Simulation summary

[rev-vdW-DF2] OH adsorbed on bare Pd(111), coverage 0.95 per nm², intact: shortest O-Pd bond length between adsorbate and surface = 2.16 Å